r2SCAN+D3(BJ) run on SbTeCl [C2/m] finished: average of the 3 shortest interatomic distances from the Te site = 2.916 Å